TiTa2Nb2 (space group C2/m), (100) surface, 20.0 Å film | SG4 | density of states within about 0.2 eV of the Fermi level: 1.450 states/eV per atom
AlAg$_{4}$ (space group I4/m), (110) surface plane, 13.5 Å slab | DFT (r2SCAN) | density of states within about 0.2 eV of the Fermi level: 0.303 states/eV per atom
Ta5Ga3 (space group I4/mcm), (101) surface, 11.3 Å film | GAM | density of states within about 0.2 eV of the Fermi level: 0.836 states/eV per atom
Pd$_{3}$Ti (space group I4/mmm) | DFT (LDA) | density of states within about 0.2 eV of the Fermi level: 0.548 states/eV per atom | mean Fermi velocity: 3.459 10⁵ m/s